Computed values

With r2SCAN + SOC, we obtain for conduction electrons in scandium sesquiselenide (#148) (remark: The undoped crystal's own electrons and holes change the coefficient by 10 μV/K or more up to 10¹⁸ per cm³ at 900 K, and the second set's often at heavier doping and lower temperature too. Those values hang on the gap, and on giving electrons and holes the same relaxation time. r2SCAN usually makes a gap too narrow. HSE06 gives these bands a gap of 1.68 eV) a thermopower at 600 K for a doping level of 1e+18 cm⁻³ of -732 uV/K, a thermopower at 600 K for a doping level of 1e+19 cm⁻³ of -534 uV/K, a thermopower at 600 K for a doping level of 1e+20 cm⁻³ of -335 uV/K and a thermopower at 600 K for a doping level of 1e+21 cm⁻³ of -133 uV/K.
With r2SCAN + SOC, we obtain for free holes in CaAg₂S₂ (#164) a thermopower at 600 K for a doping level of 1e+18 cm⁻³ of 716 uV/K, a thermopower at 600 K for a doping level of 1e+19 cm⁻³ of 518 uV/K, a thermopower at 600 K for a doping level of 1e+20 cm⁻³ of 322 uV/K and a thermopower at 600 K for a doping level of 1e+21 cm⁻³ of 144 uV/K.
With HSE06 + SOC, we obtain for conduction electrons in Ba₃Hf₂Se₇ (#139) a thermopower at 600 K for a doping level of 1e+18 cm⁻³ of -488 uV/K, a thermopower at 600 K for a doping level of 1e+19 cm⁻³ of -292 uV/K and a thermopower at 600 K for a doping level of 1e+20 cm⁻³ of -116 uV/K.
With HSE06 + SOC, we obtain for conduction electrons in CdPdF₆ (#148) a thermopower at 600 K for a doping level of 1e+18 cm⁻³ of -806 uV/K, a thermopower at 600 K for a doping level of 1e+19 cm⁻³ of -607 uV/K, a thermopower at 600 K for a doping level of 1e+20 cm⁻³ of -409 uV/K and a thermopower at 600 K for a doping level of 1e+21 cm⁻³ of -213 uV/K.